First-principles data

Crystal & Space group & Theory & Formation energy [eV/atom] \\
\hline
La₃CO₂ & P-3m1, trigonal & r2SCAN & -2.13 \\
C3H5N9O3 & P21 & r2SCAN+rVV10 & -0.03 \\